[rSCAN] MoP₄Ta₂W (P3m1): density of electronic states g(E) within roughly 0.2 eV on either side of the Fermi level = 0.410 states/eV per atom
[revPBE] NbS₂Se₂W, 2D slab, +1.6% in-plane biaxial strain: density of electronic states g(E) within roughly 0.2 eV on either side of the Fermi level = 0.476 states/eV per atom